Calculated properties

| crystal | case | theory | remark | result |
|---|---|---|---|---|
| Sn:Hf0.5Zr0.5O2, tetragonal P42/nmc, 6.25% cation-site substitution with 1.56% O-site vacancies that are not charge-compensated | fully relaxed Hf15Zr15Sn2O63 supercell, one special quasi-random structure | r2SCAN+rVV10 | - | volume per cation site 33.47 Å³ |
| orthorhombic diantimony triselenide | Ga_{Sb}, substitutional on Wyckoff letter c (multiplicity 4), selenium coordination number 5, mean neighbour distance 2.84 Å | HSE06 | a further charge may be stable; a charge may not be stable; a lower state may be missing | lowest stable charge -2 e |
| chlorine incorporated in place of oxygen in an amorphous Ga-Zn-O network (Ga-to-Zn ratio of 1 to 5) | charge -1, as a chloride ion, with two electrons trapped near it, with Cl bonded to Zn at 2.31 Å, Zn at 2.33 Å | r2SCAN | a learned potential made the glass; the ion has left its site, so it's more like an interstitial near a neutral vacancy | highest harmonic wavenumber of the defect's atoms, with the host held 258 cm-1; Bader charge of that Cl -0.66 e |
| a-SiCN:H with 21 at.% H (modeled as Si46N32C26H28) | one H2 molecule, passing through a ring of 8 Si, 4 C and 4 N at one cell's bottleneck, centered 1.62 Å from the nearest atom of the glass before gas insertion, closest approach H to H 1.57 Å | r2SCAN on r2SCAN+rVV10 geometries | not checked against measurements; the glass is a bond-switching model; for the intact gas, which may also react with the glass | barrier to permeation (highest point of the easiest path through the glass, relative to the free gas) 0.68 eV; barrier to diffusion (highest point of the easiest path through the glass, relative to the lowest site) 0.73 eV |
| amorphous HfO2 with 6.7 OH per nm² | tricarbonyl(trimethylenemethane)ruthenium adsorbed on a full inhibitor layer of bis(dimethylamino)dimethylsilane (bound by SiMe2(NMe2)2 + H* → SiC4H12N* + C2H7N; 1.7 per nm²), 1.19 nm² cell | transition-state theory on r2SCAN+rVV10 | not checked against measurements; one patch of a glass that a learned potential made; with estimated vibrations | log10 of the rate constant of molecular desorption in s⁻¹ (150 °C) 12.5 |
| gaseous ZrCl2Br | name: bromodichlorozirconium | r2SCAN-D4//ωB97X-D3(BJ) | not checked against measurements | adiabatic ionization energy 7.71 eV; vertical electron affinity 1.18 eV |
| fcc Cu(111) / bcc W(110) junction | stack given from the bottom upwards, 10:8 matched surface cells, coherency strain up to 1.2%, azimuthal misorientation 6° between successive crystals' close-packed rows | r2SCAN | an idealized interface | interlayer spacing (between the lower Cu and the upper W) 2.24 Å; shortest Cu-W distance (between the lower Cu and the upper W) 2.62 Å |
| gas-phase reaction [CdH2]2 → 2 CdH2 | - | ωB97M-V//PBE0-D3(BJ) | not checked against measurements; the dimer is a loose pair | dissociation enthalpy at 298 K 26.2 kJ/mol; Gibbs energy of reaction at 298 K and 1 bar -3 kJ/mol; Gibbs energy of reaction at 500 K and 1 bar -24 kJ/mol; Gibbs energy of reaction at 700 K and 1 bar -44 kJ/mol |